Calculated properties

According to r2SCAN+rVV10, the band of the Si-O stretch of OH bonded to Si (2 modes per cell) at the reacting site before the step Hf-O-H* + SiH(NMe2)3 → Hf-O-SiH(NMe2)2* + HNMe2 (earlier: HfCl4 binds at O-H and loses Cl as HCl, then H2O replaces the grafted group's Cl with OH, releasing HCl (three times)) on α-cristobalite SiO2(101) surface with 4.9 single silanol groups per nm² (1.6 nm² cell) has a mean length of the bonds involved in the stretch of 1.615 Å, a Cartesian spring constant between the bonded atoms along the internuclear axis of 28.1 eV/Å² and a proportion of the band due to the named motion of 68 %.